Simulation summary

Formula & Symmetry & System & Method & Remark & Result & measured \\
\hline
Be$_{2}$CuInTe$_{4}$ & I-42m & - & DD-r2SCANH & - & theoretical band gap 1.6 eV & - \\
Mg$_{2}$Zn$_{4}$SSe$_{2}$Te$_{3}$ & Pm & - & PBEsol & - & shear modulus (Hill average) 20.21 GPa; Young's modulus (Hill average) 53.60 GPa; highest zone-centre vibration of the computed cell 334.9 cm⁻¹; energy of mixing from Zn6SSe2Te3 and Mg6SSe2Te3 in the Pm structure 17.89 meV/atom; Poisson's ratio (Hill average) 0.326; longitudinal speed of sound in a polycrystal 4.075 km/s & - \\
Ba$_{4}$MgZn & P4/mmm & - & HSE06 & - & bulk modulus 13 GPa & - \\
Ca2CdI6 & C2/m & - & LDA & - & bulk modulus 17 GPa & - \\
YO$_{2}$ & C2/m & - & r²SCAN & - & density 5.201 g/cm³; mean distance to the nearest neighbour 1.988 Å; lattice constant a 6.702 Å; lattice constant b 3.750 Å; lattice constant c 6.187 Å; β of the conventional cell 96.77 ° & - \\
GaBNP & P3m1 & - & LAK & - & hole mass (harmonic mean over directions) 0.390 m_e & - \\
NbPdGeSi & Pmn2$_{1}$ & - & PET-OMat-S (machine-learned potential) & without LO-TO splitting & top optical phonon 373 cm⁻¹ & - \\
Rh$_{2}$Zr$_{3}$Cd & Fmmm & on the lattice of Rh2CdIn3 & HSE06 & without LO-TO splitting & top optical phonon 245 cm⁻¹ & - \\
CuNi$_{4}$Al$_{5}$ & P4/mmm & - & OFR2 & - & energy of formation -0.6 eV per atom & - \\
Y$_{3}$C$_{2}$ & R-3m & - & rVV10 & - & lowest optical phonon at the zone centre (negative if imaginary) 50.35 cm⁻¹ & - \\
TiNiPd$_{2}$ & P4/mmm & - & TM & - & energy of formation -0.5 eV per atom & - \\
BaCu$_{2}$O$_{2}$ & I4$_{1}$/amd & at 9 GPa & PBEsol & - & lowest optical phonon at the zone centre (negative if imaginary) 28.62 cm⁻¹ & - \\
RbLiZnF6 & P312 & +1.5% uniaxial strain along [0001] & BEEF-vdW & - & theoretical band gap 0.0 eV & - \\
WC-type HfS & P-6m2 & +2.4% biaxial strain in the (11-20) plane & LDA (VWN) & - & density of states within about 0.2 eV of the Fermi level 0.059 states/eV per atom & - \\
AlGaSeS & Pm & - & LDA & - & energy of formation -0.8 eV per atom & - \\
TiMo$_{4}$Al$_{3}$ & I4/mmm & on the lattice of TiCu4Al3 & r²SCAN & - & density of states within about 0.2 eV of the Fermi level 1.008 states/eV per atom & - \\
Cu$_{2}$HgSnTeSe$_{3}$ & Cm & - & optPBE-vdW & - & energy of formation -0.2 eV per atom & - \\
copper(II) selenite & P-1 & at 2 GPa & GW (G0W0 from HSE06) & not the ground state & theoretical band gap 4.6 eV & CuSeO3 (phase not stated) at ambient pressure: band gap 3.9 eV \\
gamma′-TaCo$_{3}$ & - & +2.4% biaxial strain in the (111) plane, other dimensions held & r²SCAN & - & mean distance to the nearest neighbour 2.566 Å; shortest distance from Ta to its first shell of neighbours 2.566 Å; longest distance from Ta to its first shell of neighbours 2.607 Å & - \\
YCuAg & C2/m & - & MACE-MPA-0 (machine-learned potential) & without LO-TO splitting & top optical phonon 199 cm⁻¹ & - \\
YTa2Ge2 & I4/mmm & - & r²SCAN & - & density 10.21 g/cm³; mean distance to the nearest neighbour 2.677 Å; lattice constant a 4.027 Å; lattice constant c 11.96 Å; mean distance from the Y site to its 8 nearest neighbours 3.104 Å & - \\
Ag3CuS2 & R-3m & - & PBEsol & without LO-TO splitting & top optical phonon 440 cm⁻¹ & - \\
InGa3P4 & Pm & - & r²SCAN & - & volume 22 Å³ per atom & - \\
RuWCN & I4$_{1}$md & - & HSE06 & - & volume 10 Å³ per atom & - \\